Simulation summary

r2SCAN predicts that the (101̄0) surface of hexagonal iridium tin boride (Ir₇Sn₄B₃) in P6₃/m has a surface energy σ of 1.29 J m-2. r²SCAN+rVV10 gives orthorhombic intermetallic YIrCu in Imma an average volume per atom of 16.8 Å³ per atom. r²SCAN+U gives orthorhombic calcium metastannate a K0 of 166 GPa. When it is measured, the bulk modulus is 163 GPa (GdFeO3-type perovskite, isothermal, from high-pressure compression). r2SCAN gives an isolated Sn solute atom in rhombohedral ordered W₀.₈₇₅Mo₀.₁₂₅ in R3̄m a Sn solution enthalpy of 1.63 eV, an E_sol(Sn) at the solubility limit of 1.63 eV and a Sn impurity relaxation volume Ω_rel of 3.7 Å³.